First-principles data

hexagonal diamond Si was studied in SCAN, where its energy relative to the diamond structure equals 14.11 meV/atom.